DFT results

Cu2AuGaSe4 (I-42m, no. 121) by HSE06 => calculated energy gap 0.00 eV